First-principles data

Crystal, Symmetry, System, Method, Result
Fe2Ge3O8, "C2/m, No. 12", "ion: Li, by: interstitial, directions: 1", "HSE06 (on a learned potential's structures, which DFT didn't relax again where its forces were small, with any size correction from that potential's own relaxations, and in HSE06's lattice)", lithium interstitial migration energy along the most favorable pathway (HSE06) 0.153 eV
Ga16RhSn7O32, "Cm, No. 8", -, r2SCAN meta-GGA, theoretical density 5.15 g/cm3; decomposition energy ΔE_d (compound minus competing phases) 149 meV atom⁻¹; E_coh 4.70 eV atom⁻¹
La2Pd4Al3, Cmce, -, "phonons alone in r2SCAN, at 300 K", electron MFP at 300 K from r²SCAN 1.8 nm
Ni34Mn3O40, I4/mmm, (001) surface, r2SCAN+U, γ_surf 1.10 J/m2